We ran PET-OMAD-S (machine-learned potential) on hexagonal ordered Si0.5Ge0.5 (P6_3/mmc, #194) and found that its Voigt–Reuss–Hill shear modulus is 46.45 GPa, its Hill Young's modulus EH is 116.0 GPa, its C11 is 143.7 GPa, its C12 is 53.10 GPa, its C13 is 35.44 GPa and its C33 is 158.4 GPa.
When monoclinic Ni3GeSi2 (P2_1/m, #11) is calculated with DFT (PBEsol), the min. Ge–1NN distance is 2.345 Å and the longest Ge–X distance (X = first-shell neighbor) is 2.714 Å.
We ran MS2 on tetragonal InSc4Al2N7 (I4mm, #107) (remark: doubtful: it includes the strain energy of another functional's geometry) and found that its E_form is -1.41 eV per atom.
When monoclinic ordered Sn0.5Si0.5O2 (P2, #3) ((001) biaxial strain, ε∥ = +2%, ε⊥ = 0) is calculated with HSE06@PBE, the theoretical band gap Eg is 4.41 eV.
When tetragonal SrY2Si2 (P4mm, #99) (uniaxial [001] strain of -1%) is calculated with DFT (PBE), the volume is 36.7 A^3/atom.
We ran r2SCAN meta-GGA on an isolated sheet of GaSe (uniaxial strain of +0.5% parallel to the shortest primitive vector) and found that its hole effective mass (harmonic mean over directions) is 2.749 m_0, its E_strained − E_unstrained is 0.145 meV atom⁻¹ and its in-plane uniaxial stress (+ tensile, − compressive) is 0.380 N/m.
When rhombohedral ordered PbSe0.5Te0.5 (R-3m, #166) is calculated with DFT-LDA, the volume is 29.5 A^3/atom.
When TaSi3C4 (Pm) is calculated with DFT (PBEsol), the volume is 15.6 A^3/atom.
When cubic HfSc3N4 (Pm-3m, #221) (uniaxial [001] strain of -1.5%) is calculated with MACE-MPA-0 (machine-learned potential) (remark: without LO-TO splitting), the highest phonon wavenumber at q = 0 (without LO–TO splitting) is 525 cm-1.
We ran PET-OMat-S (machine-learned potential) on rhombohedral MgNi3O4 (R-3m, #166) and found that its volume is 9.5 A^3/atom.
When Li2ZnSnSe4 (I-4) (+1% biaxial strain in the (001) plane) is calculated with DFT (PBE), the cell parameter a is 6.044 Å, the lattice parameter c is 11.27 Å, the ρ_calc is 4.147 g/cm³, the mean nearest-neighbor separation is 2.522 Å, the min. Sn–1NN distance is 2.575 Å and the longest Sn–X distance (X = first-shell neighbor) is 2.575 Å. When unstrained Li2ZnSnSe4 (monoclinic, Pc) is measured, the density is 4.362 g/cm³ (calculated from X-ray cell).
When rhombohedral ordered NaTa0.5Nb0.5O3 (R3, #146) is calculated with MACE-MPA-0 (machine-learned potential), the volume is 12.4 A^3/atom.